In experiments on Ba2SnO4 (I4/mmm), the density is 6.4 g/cm³ (nanostructure, experimental, nanocrystalline powder, hydrostatic in toluene).
Q: What does r2SCAN+rVV10 give for K2NiF4-type Ba2SnO4?
A: The density is 6.68 g/cc, the formation energy ΔE_cp relative to the most competing phases is -29 meV/atom and the cohesive energy E_c is 5.46 eV/atom.

Task: estimate the r2SCAN meta-GGA result for NaGdAg3Ir3(SO4)8 (C2).
Answer: density 5.07 g/cc, formation energy ΔE_cp relative to the most competing phases 31 meV/atom and cohesive energy E_c 4.45 eV/atom